Simulation summary

1. NaAg3ZrSeS3 (R3m): DFT (PBEsol) ΔE_f -0.75 eV/atom